Q: What does DFT-r2SCAN give for one impact of a neutral 5 eV F atom on p(2×2)-reconstructed clean Si(100) with buckled dimers (incident along the normal, on a line that passes 1.79 Å from Si at the top and 0.84 Å from Si 1.4 Å below the top, slab at 0 K, at the moment of the greatest force on the projectile) (remark: not checked against measurements; one trajectory, not a mean)?
A: The P.E. w.r.t. the resting slab and a non-interacting projectile is -0.84 eV.

Task: estimate the PBEsol on r2SCAN geometries result for one impact of a neutral 25 eV F atom on bare W(110) (incident along the normal, aimed at a point 0.1 Å from the highest W atom, on a line that passes 0.10 Å from W at the top and 1.48 Å from W 2.1 Å below the top, slab at 0 K, at the moment of the greatest force on the projectile) (remark: not checked against measurements; the pseudopotentials make the closest collision's repulsion too high; one trajectory, not a mean).
Answer: P.E. w.r.t. the resting slab and a non-interacting projectile 22.23 eV

Task: estimate the RPBE on r2SCAN geometries result for one impact of a neutral 4 eV Xe atom on clean Pt(111) surface (incident axis tilted 45° from the surface normal, two top-layer Pt atoms 1.63 and 1.95 Å off axis, slab T = 0 K, at the time step of largest force on the projectile) (remark: not checked against measurements; one trajectory, not a mean).
Answer: P.E. w.r.t. the resting slab and a non-interacting projectile 2.41 eV